With PBEsol, we obtain for an Au dopant on an Al site in Pd2Al (Pnma) (site fraction 1/8) an a of 5.392 angstrom, a b lattice parameter of 4.072 angstrom, a c-axis lattice parameter of 7.833 angstrom, an average distance from the dopant site to its 10 nearest neighbors of 2.732 angstrom and a relative change in mean atomic volume of 1.401 %.

Calculations on a neutral F vacancy (2-fold site) in TlCuF3 (I4/mcm) (30-atom cell, from the pure elements) with HSE06 (remark: doubtful: it includes the strain energy of another functional's geometry) yield an energy of formation of 2.46 eV.